* ZnAuTiMg (F4̄3m, No. 216): MS2 density of states within about 0.2 eV of the Fermi level 0.477 states/eV per atom, mean Fermi velocity 4.302 10⁵ m/s
* InZnNb₄Hf₄ (Cmmm, No. 65): DFT-r2SCAN density of states within about 0.2 eV of the Fermi level 0.933 states/eV per atom
* AuPd₄La (Cmmm, No. 65), lattice parameters set to LaPd₄Cu values: optB88-vdW density of states within about 0.2 eV of the Fermi level 0.505 states/eV per atom
* RuNiMgGa (F-43m): LAK density of states within about 0.2 eV of the Fermi level 0.372 states/eV per atom, mean Fermi velocity 6.118 10⁵ m/s
* NbTaSc₂Ge₂ (P4̄m2, No. 115): DFT-HSE06 density of states within about 0.2 eV of the Fermi level 0.788 states/eV per atom
* NiRh₃Mg₄ (R3̄m, No. 166): DFT-r2SCAN density of states within about 0.2 eV of the Fermi level 0.456 states/eV per atom
* Ga₂Ag₃Ca (Cmmm, No. 65), under biaxial strain of +2% in the (001) plane: rev-vdW-DF2 density of states within about 0.2 eV of the Fermi level 0.369 states/eV per atom, mean in-plane stress, positive in tension 2.175 GPa
* Zr2In (I4/mmm): HSEsol density of states within about 0.2 eV of the Fermi level 0.783 states/eV per atom, mean Fermi velocity 4.372 10⁵ m/s